DFT results

HSE06 ΔSCF on r2SCAN+rVV10 geometries gives a surface Si atom (bonded to 3 Si, and to C of the adsorbate; 1.7 Å below the adsorbate-free surface's top heavy atom) beside reacted CO (turned into CH2NO (with NH2 from the slab, on Si)) on Si(100)-2×1 surface saturated with H–Si–Si–NH2 dimers, all oriented the same way within a row (coverage 0.85 per nm²) (remark: other products may be lower) a Si 2p3/2 core ionization energy (relative to the vacuum level of the surface with no adsorbate, calibrated using one experimental peak) of 103.70 eV and a Si 2p3/2 relative binding energy (substrate line set to zero) of 0.34 eV.
PBEsol ΔSCF on r2SCAN+rVV10 geometries gives a Si atom (in a molecule with no bond to the surface; bonded to 3 O and C) of intact adsorbed (3-aminopropyl)triethoxysilane on α-cristobalite SiO2(101) with 4.9 single silanols per nm² (coverage 0.61 per nm²) (remark: its lab check passed, but had no case like this) a Si 2p3/2 core ionization energy (relative to the vacuum level of the surface with no adsorbate, calibrated using one experimental peak) of 107.08 eV and a Si 2p3/2 relative binding energy (substrate line set to zero) of -1.32 eV.
PBEsol ΔSCF on r2SCAN+rVV10 geometries predicts that a surface Si atom (bonded to 4 Ni and Si, and to Br of the adsorbate; 0.1 Å above the adsorbate-free surface's top heavy atom; one of 2 alike) beside reacted Br2 (split into 2 × Br (on Si)) on clean NiSi(010) surface (indexed in Pnma with b as the shortest axis) (coverage 0.89 per nm²) (remark: its lab check passed, but had no case like this; the thin slab distorts; the surface is metastable, as it has a lower form; other products may be lower) has a Si 2p3/2 core-level binding energy (CLBE, Fermi-level reference, aligned to one measured peak) of 99.93 eV and a Si 2p3/2 relative binding energy (substrate line set to zero) of 0.17 eV.